- RhRuZrZn (F-43m): HSEsol compression modulus 204 GPa